Computed values

When the reactant complex of the gas-phase oxidative addition Rh(CH2CHCH2)(CO)2 + PH3 → RhH(CH2CHCH2)(PH2)(CO)2 (singlet) is calculated with ωB97X-D3(BJ), the entropy at 298 K and 1 bar relative to the separated reactants is -150.2 J/(mol K) and the total Hirshfeld charge on the first reactant's atoms is -0.09 e. We ran r2SCAN+rVV10 on Ru5 on F-terminated α-Al<sub>2</sub>O<sub>3</sub>(0001) (bridging F density 15.3 nm⁻²) (lowest total energy among the structures sampled, no cluster-surface reaction) (remark: this method missed its lab check) and found that its binding energy per atom against isolated adatoms (positive if bound) is 2.85 eV, its energy to detach one atom as an isolated adatom is 4.02 eV, its energy per atom relative to the bulk metal is 3.65 eV, its binding energy per atom against free atoms (positive if bound) is 3.03 eV and its energy to split into adsorbed clusters of 3 and 2 atoms is 4.91 eV. We ran HSE06 on r2SCAN geometries on a Ga atom (bonded to 5 O at 1.83 to 2.18 Å) in gallium zinc oxide (amorphous, 2 Ga per 1 Zn) (defect-free, melt-quenched sample 5) (remark: such values missed their lab check; a learned potential made the glass; the sign means little, as η is near 1) and found that its quadrupole coupling C_Q of ⁷¹Ga is 19.2 MHz. We ran r2SCAN on HSE06 geometries on the Al-Li pair (Al<sub>Ga</sub>–Li<sub>Ga</sub>) in wurtzite gallium nitride [P6<sub>3</sub>mc] (charge -1, spin 1/2, about C1 symmetry, nucleus: Ga with 4 N at 1.93 to 1.97 Å, 1.94 Å from the atom with the most spin) (remark: the isotropic part lacks core polarization; in a test radical the isotropic part was over 25% off the all-electron value) and found that its isotropic ⁶⁹Ga hyperfine coupling a is -92.2 MHz and its axial ⁶⁹Ga hyperfine coupling b (A∥ = a + 2b) is -0.22 MHz. We ran DFT (r2SCAN) on a N dopant on a Se site in 2H-tungsten diselenide [P6<sub>3</sub>/mmc] (2H polytype, at the measured lattice, charge -1, C3v symmetry, atom: the defect's N, with 3 W as neighbours) and found that its single-atom (Einstein) wavenumber (stiffest axis, with all other atoms held) is 569 cm-1, its single-atom (Einstein) wavenumber (middle axis, with all other atoms held) is 565 cm-1 and its single-atom (Einstein) wavenumber (softest axis, with all other atoms held) is 560 cm-1. We ran rev-vdW-DF2 on the reaction Ni(tmeda)Cl2* + Al(N(CH3)2)2* → Ni(tmeda)Cl* + Al(N(CH3)2)2Cl* on Al-terminated Ni2Al3(10-11) (tmeda: tetramethylethylenediamine) (remark: this method puts whole depositions too far uphill) and found that its reaction energy (each species adsorbed separately) is -0.95 eV. When the band of the In-O stretch of O bonded to Hf and three In (mixed with the In-O stretch of O bonded to Hf and two In; symmetric Hf-Cl stretch of Cl bonded to Hf; one mode per cell) at the reacting site after the step HfCl4 → HfCl3* + Cl* on clean bixbyite In<sub>2</sub>O<sub>3</sub>(111) (slab model with a cell area of 1.8 nm²) is calculated with DFT (PBEsol) (remark: not checked against measurements; the product may have lower forms; less sure, as it couples to atoms that were held), the infrared intensity (per cell, field normal to the surface) is 14 km/mol. We ran hybrid DFT (HSE06) on an Ag dopant on an Y site in Al<sub>3</sub>N<sub>4</sub>Y [Cm] (alloy with an ordered atomic arrangement) and found that its emission width at 300 K (hole capture at charge -2) is 0.51 eV. When Tc on Si's site in α-quartz SiO2 [P3221] (charge 0, spin 1/2, about C2 symmetry, nucleus: O with 2 Si at 1.62 Å, 3.5 Å from the atom with the most spin, mean of 2 alike) is calculated with DD-PBE0 on HSE06 geometries (remark: the ground state is unsure), the isotropic ¹⁷O hyperfine coupling a is -0.44 MHz, the axial ¹⁷O hyperfine coupling b (A∥ = a + 2b) is -0.28 MHz, the quadrupole coupling eQVzz/h of ¹⁷O is -5.48 MHz and the net spin on the atom (in its Voronoi cell) is 0.000 electrons. When an In atom (bonded to 3 C, and to O of the surface) of intact adsorbed InMe3 on amorphous HfO<sub>2</sub> with 6.7 F atoms/nm² (adsorbate coverage of 0.84 per nm²) is calculated with r2SCAN+rVV10 (remark: one small patch, and a learned potential made the glass; the surface is metastable, as it has a lower form), the shortest bond length In-C is 2.14 Å, the longest bond length In-C is 2.26 Å, the bond length In-O (to the surface) is 2.35 Å and the height above the adsorbate-free surface's top heavy atom is -0.9 Å. We ran rev-vdW-DF2 on H atom transfer from adsorbed CH<sub>3</sub>N(CH<sub>2</sub>)CH<sub>2</sub> to the Al-terminated NiAl(100) surface, leaving CH<sub>3</sub>N(CH)CH<sub>2</sub>* and found that its C-H distance in the transition state (breaking bond) is 1.57 Å, its magnitude of the transition state's imaginary frequency (rigid slab) is 612 cm-1, its net Bader charge on the adsorbate in the transition state is -1.52 e and its zero-point correction to the forward barrier is -0.17 eV. When an unsupported 6-cation-layer ZrO<sub>2</sub> (101) slab cleaved from the tetragonal P42/nmc phase (bare, 1 Nb_Zr + 1 N_O per 45 Å² cell in the top cation layer, hkl on a = 3.6, b = 3.6, c = 5.2 Å) is calculated with r2SCAN+rVV10 (remark: not checked against measurements), the mean effective coordination number of Nb is 4.2, the mean bond length of Nb is 1.934 Å, the mean Bader charge of Nb is 2.69 e, the mean number of cations bound to N is 4, the mean bond length of N is 2.170 Å and the mean Bader charge of N is -1.60 e. We ran HSE06 on r2SCAN geometries on an In atom (bonded to 5 O; 3.01 Å from the defect) at interstitial H (charge -1; as a hydroxyl; nearest metals Zn at 2.5 Å, Zn at 2.7 Å, In at 2.7 Å, In at 3.0 Å and In at 3.0 Å) in amorphous In-Zn oxide (In:Zn = 2:1) (remark: such values missed their lab check, which had only other elements; a learned potential made the glass; the structure isn't a minimum in HSE06; it may ionize in a larger cell; metals trap two of the electrons, and in HSE06 such forms are almost never as stable as charge +1; includes a lasting rearrangement of the glass; the sign means little, as η is near 1) and found that its quadrupole coupling C_Q of ¹¹⁵In is 176 MHz. When a free-standing ZrO<sub>2</sub> slab (parent phase: polar orthorhombic Pca21, orientation: (011), cation layers: 8) (polar axis along c, 5 H<sub>2</sub>O adsorbed on each surface per 38 Å² cell) is calculated with one-shot HSE06 on r2SCAN+rVV10 orbitals and geometries (remark: not checked against measurements; the bare film is only metastable; some molecules are loosely bound and turn easily; sensitive to the arrangement of H), the change in ionisation energy from the bare film (from the bulk band edge, mean of both faces) is 0.08 eV. When perovskite BaTiO3 with 4 K for Ba and 4 Ta for Ti in 8 formula units (one quasi-random cell, stress-free, space group Cc, pseudocubic axes a ≤ b ≤ c) is calculated with DFT (PBEsol) (remark: not checked against measurements; includes local shifts around the defects), the mean polar displacement of Ti along a is 0.037 Å, the mean polar displacement of Ti along b is 0.114 Å and the mean polar displacement of Ti along c is 0.114 Å. We ran LAK on r2SCAN geometries on an O atom (bonded to 3 In; 3.56 Å from the defect) at interstitial H (charge -1; as H on metal; nearest metals In at 1.8 Å, In at 2.0 Å, Ga at 2.9 Å, In at 3.1 Å and In at 3.3 Å) in indium gallium oxide (amorphous, 3 In per 1 Ga) (remark: such values missed their lab check; a learned potential made the glass; usually not the lowest form at this charge) and found that its quadrupole coupling C_Q of ¹⁷O is 5.41 MHz. When a single Al adatom at an A step (with a square microfacet), with Ti in every second site of its edge, of Al(111) is calculated with r2SCAN+rVV10 (remark: this method missed its lab check on barriers; probably depends on the cell's size; the slab's magnetism may be an artefact; the added element's arrangement is assumed), the hopping barrier on the upper terrace is 0.133 eV, the barrier for descending the step by a hop, from its upper edge is 0.435 eV, the barrier for descending the step by exchange, from its upper edge is 0.056 eV and the Ehrlich-Schwoebel barrier by exchange (descent saddle less terrace saddle) is -0.158 eV. When the Sn-vacancy pair (Sn<sub>Ag</sub>–Va<sub>Ag</sub>) in fcc silver (lowest-energy state along the hop path) is calculated with RPBE (remark: a rival form or path lies close; the same calculation in PBEsol missed its lab check), the relaxation volume is 1.1 Å³. We ran DFT (LDA) on carbon-doped polar orthorhombic HfO<sub>2</sub> (space group Pca2_1), C on 1.56% of anion sites, compensating V_O on 1.56% of O sites (0 GPa, relaxed Hf<sub>32</sub>CO<sub>62</sub> supercell, single domain, 1-axis on the long axis, 3-axis on the polarization vector as defined from cubic fluorite) (remark: not checked against measurements) and found that its elastic constant C11 is 411 GPa, its elastic constant C22 is 428 GPa, its elastic constant C33 is 422 GPa, its elastic constant C23 is 148 GPa, its elastic constant C13 is 136 GPa and its elastic constant C12 is 168 GPa. We ran DFT (r2SCAN) on an In atom (neighbours O at 2.05, 2.15 and 2.18 Å; nearest metal Zn at 2.98 Å; 2.11 Å from the defect) with the most spin in its sphere at an O vacancy holding one H (charge 0; as H on metal; the missing O was bonded to 2 In and 1 Zn; nearest metals In at 2.1 Å, Zn at 2.5 Å, In at 2.5 Å, Zn at 2.6 Å and Zn at 3.7 Å) in a-InGaZnO<sub>4</sub> (low density, 4.75 g/cc) (remark: a learned potential made the glass; this form is never the stable one in HSE06) and found that its net s spin on the atom (in its PAW sphere) is 0.233 electrons, its net p spin on the atom (in its PAW sphere) is 0.100 electrons and its net d spin on the atom (in its PAW sphere) is -0.006 electrons. We ran DFT (PBEsol) on a single Mn adatom on monolayer h-BN (remark: the same calculation in r2SCAN+rVV10 missed its lab check on barriers; the search for paths was incomplete) and found that its hopping diffusion barrier in the easiest direction is 0.003 eV. When Si on Se's site in MgZnSe2 [P-4m2] (an ordered alloy) is calculated with r2SCAN+rVV10 (remark: the spin is unsure; this charge state isn't settled), the local moment on the Si atom (charge -1, in its PAW sphere) is 0.23 μB. We ran r2SCAN-D4//rev-vdW-DF2 on the sublimation 1/2 Mn2(C7H12N3)2(C5H5)2(s) → MnC12H17N3(g) (C7H12N3 has SMILES C1CN=C2[N-]CCCN2C1) (P-1 phase, molecular solid, 1 formula unit in each primitive cell) (remark: the same calculation in rev-vdW-DF2 missed its lab check on differences between like compounds; the crystal's bond lengths may be wrong, to judge by measurements) and found that its static sublimation energy (no vibrations) is 160.4 kJ/mol and its sublimation enthalpy at 298 K is 154.9 kJ/mol. We ran DFT (r2SCAN) on diffusion of interstitial Cl in niobium nitride [P-6m2] (equilibrium configuration Cl replacing N (host N ejected), highest transition state on the [001] path, Cl with 3 N and 6 Nb nearest neighbours) and found that its shortest Cl-N distance is 2.12 Å, its shortest Cl-Nb distance is 2.32 Å, its distance of Cl from the nearest ideal N site is 1.68 Å and its length of Cl's hop is 0.93 Å. When CH<sub>3</sub>C(O)CHC(CH<sub>2</sub>)O(ads) → CH<sub>3</sub>C(O)CHCCH<sub>2</sub>(ads) + O(ads) on Si-terminated IrSi(011), axes b < a < c, at an Si precoverage of 15.3 nm⁻² (periodic surface cell of 1.57 square nanometres) is calculated with harmonic transition-state theory on r2SCAN+rVV10//rev-vdW-DF2 (remark: the same calculation in rev-vdW-DF2 missed its lab check on clean surfaces' barriers; the surface itself rearranges; an adsorbed state may be short-lived; the barrier may be too high, as the path starts above the reactants' lowest state; the layer is metastable), the log10 of the forward rate constant in s⁻¹ (200 °C) is 1.7, the log10 of the forward rate constant in s⁻¹ (300 °C) is 3.8 and the log10 of the forward rate constant in s⁻¹ (400 °C) is 5.2. We ran r2SCAN+rVV10//rev-vdW-DF2 on the reaction MoCp(CO)2(NO)* → Mo(cyclo[CCHCHCHCH])(CO)2(NO)* + H* on Mo(110) precovered with 9.1 CO per nm² (1.75 nm² cell) (remark: the same calculation in rev-vdW-DF2 missed its lab check on clean surfaces' barriers; an adsorbed state may be short-lived; the barrier may be too high, as the path starts above the reactants' lowest state; the layer rearranges into a higher form than its reference, and a lower one may exist) and found that its activation barrier from the adsorbed reactant is 2.71 eV. When a Ga atom (bonded to 4 O; 3.25 Å from the defect) at an O vacancy with one H 3.0 Å away (charge -1; as H on metal; the missing O was bonded to 2 Ga and 1 Zn; the metals nearest to the vacant site are Zn at 1.8 Å, In at 2.0 Å, In at 2.5 Å, Ga at 3.3 Å and Ga at 3.5 Å) in amorphous phase of In-Ga-Zn-O with 2:3:1 cation stoichiometry is calculated with DFT (r2SCAN) (remark: not checked against measurements; a learned potential made the glass; metals trap two of the electrons, and in HSE06 such forms are almost never as stable as charge +1; includes a lasting rearrangement of the glass; without the cell's charged background, about 0.2 eV higher per unit of positive charge; with the core hole its sign may differ), the initial-state Ga 1s binding-energy shift (relative to its element's mean in the defect-free film) is 0.46 eV and the initial-state Ga 1s binding-energy shift (relative to the same atom without the defect) is -0.07 eV. We ran r2SCAN+rVV10//rev-vdW-DF2 on the reaction Cu(hfac)(vtms)(g) + 1/2 HCOOH(g) → Cu(s) + Hhfac(g) + vtms(g) + 1/2 CO2(g) (Hhfac: hexafluoroacetylacetone (enol), hfac: hexafluoroacetylacetonate, vtms: vinyltrimethylsilane, SiC5H12) (remark: this method missed its lab check, putting depositions too far uphill) and found that its electronic reaction energy is 0.04 eV, its reaction free energy with each gas at 1 bar (200 °C) is -0.83 eV, its reaction free energy with each gas at 1 bar (300 °C) is -1.00 eV and its reaction free energy with each gas at 1 bar (400 °C) is -1.17 eV. When C on O's site with added H near the interface of amorphous Al2O3 on amorphous InGaZnO4 (0.1 Å into the amorphous InGaZnO4 from interface 2) is calculated with hybrid DFT (HSE06) (remark: one site in one model; a metastable level; the defect moves or rebonds away from this site; includes a wider rearrangement of the stack; an unsure charge correction; its depth differs with its charge; this method missed its lab check), the transition level above valence band of amorphous InGaZnO4 (+4/+3) is 1.28 eV. We ran r2SCAN ΔSCF on r2SCAN+rVV10 geometries on a surface Zn atom (bonded to 3 S, and to N of the adsorbate; 0.2 Å below the adsorbate-free surface's top heavy atom) beside intact adsorbed pyridine on bare zinc-blende ZnS(110) (adsorbate coverage of 0.82 per nm²) (remark: its lab check passed, but had no case like this) and found that its core-level Zn 2p3/2 binding-energy shift (relative to the substrate's own line) is -0.29 eV, its initial-state part of the Zn 2p3/2 shift (relative to the substrate's own line) is -0.53 eV and its final-state (screening) part of the Zn 2p3/2 shift (relative to the substrate's own line) is 0.24 eV. We ran DFT (r2SCAN) on the Be-Mg pair (Be<sub>In</sub>–Mg<sub>In</sub>) in ZB indium phosphide (charge 0, Cs symmetry, local vibrational mode: the highest of 11 found about its light atoms) (remark: the defect has a further local mode, which wasn't calculated; further local modes may be missing) and found that its harmonic wavenumber is 557 cm-1 and its harmonic wavenumber (64-site cell, one k-point) is 568 cm-1. We ran ωB97M-V//ωB97X-D3(BJ) on the reaction of SiH<sub>2</sub>I<sub>2</sub> with HBr to form SiH<sub>2</sub>BrI and HI in the gas phase (remark: this method missed its lab check on activation energies) and found that its activation enthalpy at 298 K (from separated reactants, singlet path) is 144.8 kJ/mol.